Simulation summary

With MACE-MPA-0 (machine-learned potential), we obtain for a Sn-for-As substitution in In₄NP₂As (Pm) (substitution level 1/4) a substitution energy of 1.23 eV.

With HSE06, we obtain for MoCo₃Ni₄ (I4/mmm) a density of states within about 0.2 eV of the Fermi level of 0.314 states/eV per atom, a spin polarisation near the Fermi level of -38.46 % and a largest spin moment on one atom of 2.202 μB.

With r2SCAN+SOC, we obtain for CuLi4 (I4/m) a volume of 15.9 Å³/atom.

With PBEsol, we obtain for a Cu-for-Au substitution in B11 TiAu (P4/nmm) (substitution level 1/16) a density of states within about 0.4 eV of the Fermi level of 0.592 states/eV per atom.

With r2SCAN, we obtain for the neutral Mn self-interstitial in ZnMn₃O₇ (R3̄) (pure-element reservoirs, 44-atom supercell) (remark: not the ground state) a formation energy of -1.60 eV.

Calculations on Ti₄AuN₃ (P6₃/mmc) with HSE06 yield a formation energy of -1.52 eV/atom.

With r2SCAN, we obtain for an O-for-C substitution (next to 4 Si) in Ge₇Si₇C₂ (P1) (substitution level 1/4) a calculated gap between filled and empty levels of 0.000 eV.

With HSE06, we obtain for AmI₂(001) (P2₁/c) (11.4 Å thick) an electron affinity of 2.24 eV.

Calculations on a neutral Y monovacancy (site 1 of 2) in CaY₂HfAs₄ (P2/m) (32-atom supercell) with MS-B86bl yield a density of states within about 0.4 eV of the Fermi level of 0.292 states/eV per atom.

With HSE06, we obtain for Mg₃PdAu (Cmcm) a density of states within about 0.2 eV of the Fermi level of 0.248 states/eV per atom.

Calculations on Y₅Te(110) (P4/mmm) (13.4 Å thick) with HSE06 yield a calculated band gap of 0.00 eV.

Calculations on the neutral Cu self-interstitial in SrPtCuAs₂ (P4/nmm) (30-atom supercell) with PBEsol yield a density of states within about 0.4 eV of the Fermi level of 0.266 states/eV per atom.

With LDA, we obtain for Mg₄IrPtSi₂(112̄0) (P6̄m2) (6.3 Å thick) a work function of 3.94 eV.

Calculations on Ba₂MgAl₂As₄(010) (C2/m) (4.0 Å thick) with r2SCAN yield an ionization energy of 3.72 eV.

With SevenNet-l3i5 (machine-learned potential), we obtain for Ta₃NbMn₂(101) (P4/mmm) (11.7 Å thick) a surface energy of 2.22 J/m2.

With HSE06, we obtain for Li₃NbO₄ (C2/m) a calculated band gap of 3.81 eV.

With PBEsol, we obtain for a neutral P monovacancy (site 3 of 5) in TaNb₃P₄ (P1) (32-atom supercell) a calculated gap between filled and empty levels of 0.000 eV.

With PBEsol, we obtain for BaSrRhO₃(100) (C2/m) (6.5 Å thick) a surface energy of 0.59 J/m2.

Calculations on SrS (P6₃/mmc) with DSH yield a calculated band gap of 3.74 eV. As measured, SrS (Fm-3m) has a band gap of 4.1 eV (298 K).

Calculations on NiCu₄Al₂(112̄0) (R3m) (5.3 Å thick) with LDA (remark: doubtful: it includes the strain energy of another functional's geometry) yield a surface energy of 2.03 J/m2.

With r2SCAN, we obtain for a (100) surface slab of CaIr₂GaSi (about 8 Å thick, orientation given in the ordered crystal's axes, with strontium in place of the outermost calcium) (remark: doubtful) a density of states within about 0.2 eV of the Fermi level of 0.411 states/eV per atom.

With r2SCAN, we obtain for BaSrTe₂ (R3̄m) a volume of 40.8 Å³/atom.

With r2SCAN, we obtain for LaPd₂Ga(112̄0) (R3̄m) (4.4 Å thick) a work function of 3.74 eV.

With r2SCAN+SOC, we obtain for a neutral F interstitial in AgTeF6 (Fm-3m) (32-atom cell) a density of states within about 0.4 eV of the Fermi level of 0.380 states/eV per atom.

With PBEsol, we obtain for Ag₅Cu₂ (C2/m) a density of states within about 0.2 eV of the Fermi level of 0.271 states/eV per atom.

Calculations on the (110) surface of BaCu4P2 (C2/m) (11.4 Å film) with MS0 yield a calculated band gap of 0.00 eV.

With HSE12, we obtain for Ge₂SeTe (Pmc2₁) a calculated band gap of 1.22 eV.

With rev-vdW-DF2, we obtain for Hf₂VPtSe₆Te₂ (Pm) a volume of 24.3 Å³/atom.

With r2SCAN, we obtain for the (001) surface of CaCo4As2 (P42/mnm) (9.0 Å film) a mean distance to the nearest neighbour of 2.446 Å, a distance between the film's outermost nuclei of 7.914 Å and a shortest distance between two atoms of 2.337 Å.

With PBEsol, we obtain for HfNb₂WSi₂ (Fmm2) a bulk modulus of 206 GPa.

Calculations on Hf₆Al₂N (Fm3̄m) with TM (remark: doubtful: it includes the strain energy of another functional's geometry) yield a formation energy of -0.58 eV/atom.

With HISS, we obtain for a Eu-for-Tm substitution in TmH₃ (P6₃/mmc) (substitution level 1/6) (remark: doubtful: the run may have ended in a false, metastable or unconverged electronic or spin state) a density of states within about 0.4 eV of the Fermi level of 0.261 states/eV per atom, a spin polarisation near the Fermi level of -85.75 %, a net spin moment of the cell of 15.28 μB and a largest spin moment on one atom of 5.812 μB.